Calculated properties

According to HSE06, hexagonal ZrNiSi (space group P6̄2m) has a computed E_g of 0.00 eV.
According to r2SCANh, Na2MnF6 (space group P-31m) (spins alternating (0001) planes) has a computed E_g of 5.01 eV.